Within HISS, RuAg4 (R-3m) (on the lattice of RuPt4) (remark: doubtful) is found to have a largest spin moment on one atom of 1.508 μB. rutile WO2 (P42/mnm) (+1% biaxial strain in the (100) plane, other dimensions held) was studied in HSE, where its calculated band gap equals 0.00 eV.